Compound	System	Functional	Remark	Result
a 3-atom Re cluster on monolayer WS2	lowest form found, unreacted with the surface	PBEsol	the same calculation in r2SCAN+rVV10 missed its lab check; rests on an intact structure that is metastable against reacting with the surface	per-atom energy with the bulk metal as zero 4.26 eV; per-atom atomisation energy of the adsorbed cluster into gas-phase atoms, leaving the clean slab 4.53 eV
Co_2 on β-Si$_3$N$_4$(0001) bearing 6.0 Si-H and 6.0 NH groups per nm²	lowest-energy configuration found, surface reaction allowed	r2SCAN+rVV10	this method missed its lab check; it reacts with the surface, and a lower structure may well be missing; the reference is hcp Co, though this method puts fcc lower	per-atom energy with the bulk metal as zero 2.50 eV
Pd_3 cluster on W(110) with a 1/2 ML (2×1) O overlayer in threefold hollows	best structure from the search, no reaction with the substrate	RPBE	the same calculation in r2SCAN+rVV10 missed its lab check; rests on an intact structure that is metastable against reacting with the surface; this method wrongly makes the bulk metal magnetic	per-atom energy with the bulk metal as zero -0.06 eV
2-atom ruthenium nucleus on the surface of monolayer MoTe$_2$	best structure from the search, no reaction with the substrate	PBEsol	the same calculation in r2SCAN+rVV10 missed its lab check; rests on an intact structure that is metastable against reacting with the surface; a cluster changed between flat and heaped in this method; the flat form isn't level	per-atom energy with the bulk metal as zero 3.92 eV; per-atom atomisation energy of the adsorbed cluster into gas-phase atoms, leaving the clean slab 3.84 eV
a 5-atom Re cluster on bare C54-TiSi2(001)	lowest form found, unreacted with the surface	PBEsol	the same calculation in r2SCAN+rVV10 missed its lab check; rests on an intact structure that is metastable against reacting with the surface; the thin slab distorts; the surface is metastable, as it has a lower form	per-atom energy with the bulk metal as zero 1.45 eV; per-atom atomisation energy of the adsorbed cluster into gas-phase atoms, leaving the clean slab 7.34 eV; fragmentation energy, N → 3 + 2 atoms, both fragments adsorbed 2.22 eV